Simulation summary

crystal, symmetry, experiment, theory, result
VAu, C2/m, -, DFT (r2SCAN), largest spin moment within a sphere 1.34 μB
NiSeO3·2H2O, P21/c, -, r2SCAN+U, largest spin moment within a sphere 1.71 μB; best other order less best altermagnet -0.8 meV per magnetic atom
Gd2HfO5, Pnma, -, DFT (r2SCAN), largest spin moment within a sphere 6.88 μB; best other order less best altermagnet -0.6 meV per magnetic atom
ScMnAl5, P4/mmm, -, DFT (r2SCAN), largest spin moment within a sphere 2.53 μB
Na2Co(PO4)F, Pbcn, -, r2SCAN+U, largest spin moment within a sphere 2.63 μB; best other order less best altermagnet -0.2 meV per magnetic atom
CrNiAs2, Pnnm, -, DFT (r2SCAN), largest spin moment within a sphere 2.74 μB; best other order less best altermagnet -15 meV per magnetic atom
Ag2NiO2, C2/m, -, DFT (r2SCAN), largest spin moment within a sphere 0.89 μB
Hf6CrAs2, P-62m, -, DFT (r2SCAN), largest spin moment within a sphere 2.04 μB
SrFe2As2, I4/mmm, ordered moment = 0.94 μB (for Fe), DFT (r2SCAN), largest spin moment within a sphere 2.86 μB
W2Mn2Fe2GaAl, P-4m2, -, DFT (r2SCAN), largest spin moment within a sphere 2.46 μB; mean spin splitting in the top 1 eV of filled states 0.018 eV; mean spin splitting in the bottom 1 eV of empty states 0.020 eV; best other order less best altermagnet 1.0 meV per magnetic atom
BaGeRuO5, C2/c, -, DFT (r2SCAN), largest spin moment within a sphere 0.80 μB; best other order less best altermagnet -1.8 meV per magnetic atom
CoSn(PO4)2, P21/m, -, r2SCAN+U, largest spin moment within a sphere 2.60 μB